Relaxed structures from a DFT study of cleavage through a sheet of S on Cu sites in the (111) plane of Cu (Fm-3m); 18.09 S per nm² or 1 per primitive cell of the plane, neutral cell, cut between atomic planes 2.06 Å apart

They can include metastable forms, forms that only their symmetry keeps from distorting, and reference structures, such as a clean host or a free molecule. Many lattices were held, and may come from another functional. Learned potentials proposed many of the starting structures, and made any amorphous part.

A slab (6 Cu and 1 S atoms), relaxed in r2SCAN with the first atom held:
7
Lattice="2.5267 0 0 1.2634 2.1882 0 0 0 24.9" pbc="T T F"
Cu 1.264 0.728 12.439
Cu 1.264 0.728 6.297
Cu 2.528 1.457 8.338
Cu 1.264 2.187 10.388
Cu 2.528 1.457 14.5
Cu 1.264 2.187 16.527
S 1.264 2.187 18.827

A periodic cell of the crystal with a sheet of the guest (6 Cu and 1 S atoms), relaxed in r2SCAN with its height free:
7
Lattice="2.5267 0 0 1.2634 2.1882 0 -1.2634 0.7294 14.8778" pbc="T T T"
Cu 1.263 0.729 1.243
Cu 2.527 1.459 3.287
Cu 1.263 2.188 5.348
Cu 1.263 0.729 7.405
Cu 0 1.459 9.465
Cu 1.263 2.188 11.51
S 1.263 0.729 13.815

A periodic cell of the crystal with a sheet of the guest (6 Cu and 1 S atoms), relaxed in r2SCAN with its height free:
7
Lattice="2.5267 0 0 1.2634 2.1882 0 -1.2634 0.7294 15.071" pbc="T T T"
Cu 1.299 0.318 1.308
Cu 2.563 1.191 3.346
Cu 1.299 2.072 5.419
Cu 1.299 0.769 7.487
Cu 0.036 1.65 9.559
Cu 1.299 2.523 11.597
S 0.036 0.691 13.988
